First-principles data

HSE06 ΔSCF on r2SCAN+rVV10 geometries gives a surface Hf atom (bonded to 6 O, and to O of the adsorbate; 1.4 Å below the adsorbate-free surface's top heavy atom) beside intact adsorbed MoO2Cl2 on bare (-111) surface of monoclinic HfO₂ (0.76 nm⁻² coverage) (remark: its lab check passed, but had no case like this; its calibration, in a metal, may not carry over; less sure for a transition metal in a compound) a binding energy Eb of the hafnium 4f7/2 level with respect to the vacuum level of the surface without adsorbates (calibrated to one measured line) of 21.49 eV.